{"compound": "RuAl (ruthenium aluminide)", "space_group": "Pm-3m", "system": "Sb_Al center", "method": "RPBE on r2SCAN geometries", "remark": "not checked against measurements", "heat of solution of antimony (references: bulk Sb and bulk Al) [eV]": 1.07}
{"compound": "Rh atom inserted into amorphous GeSe", "system": "charge state 0, averaged over the lowest-energy site in each cell", "method": "DD-PBE0 on r2SCAN geometries", "remark": "not checked against measurements; a learned potential made the glass", "dissolution energy with respect to a free Rh atom [eV]": -5.97}
{"compound": "RuTi", "space_group": "Pm-3m", "system": "Fe_Ru center, element-rich limits at μi = μi(pure element) or where a vacancy formation energy reaches zero, other compounds neglected", "method": "DFT (r2SCAN)", "remark": "not checked against measurements", "solution energy of Fe under Ru-rich conditions, relative to bulk Fe [eV]": 1.36, "solution energy of Fe under Ti-rich conditions, relative to bulk Fe [eV]": -0.34}
{"compound": "Ni3Si (trinickel silicide)", "space_group": "Pm-3m", "system": "Zn_Ni center, element-rich limits at μi = μi(pure element) or where a vacancy formation energy reaches zero, other compounds neglected", "method": "DFT (r2SCAN)", "remark": "not checked against measurements", "solution energy of Zn under Ni-rich conditions, relative to bulk Zn [eV]": 0.34, "solution energy of Zn under Si-rich conditions, relative to bulk Zn [eV]": -0.24}
{"compound": "HfC", "space_group": "Fm-3m", "system": "Mo on Hf's site", "method": "DFT (r2SCAN)", "remark": "not checked against measurements", "heat of solution of molybdenum (references: bulk Mo and bulk Hf) [eV]": 2.29}